DFT results

| formula | case | method | remark | leaving-group distance d(Sc–O_lg) at the attacked Sc [Å] | Sc···O separation of the attacked centre and the guest molecule's O [Å] | distance between the attacking molecule's oxygen and the transferring hydrogen [Å] | O(leaving)–H(transferred) distance [Å] |
|---|---|---|---|---|---|---|---|
| Sc2O3 with an amorphous structure | reaction Sc-O + H2O → Sc-OH + H-O of one molecule with one Sc-O bond, at one 2.14 Å bond picked as typical, with the attacked Sc bonded to 6 O, and the leaving O to 4 Sc at angles of 97°, 98° and 118° to the bond, with the molecule beside it, before it reacts | r²SCAN+rVV10 | a learned potential made the glass; other bonds change too | 2.20 | 2.30 | 1.01 | 1.49 |